rVV10 run on PtTaSe2Te2 [#164] finished: computed band-gap energy = 0.00 eV
PBEsol run on Co3Sb (cobalt antimonide) [#221] finished: formation energy = 0.03 eV per atom
r2SCAN run on NaAuTeSe2 [C2/c] finished: V/N = 27.9 Å³/atom
DSH run on Cu3Lu3SeS5 [#157], +3% shear deformation between [1-100] and [11-20] finished: computed E_g (direct) = 3.408 eV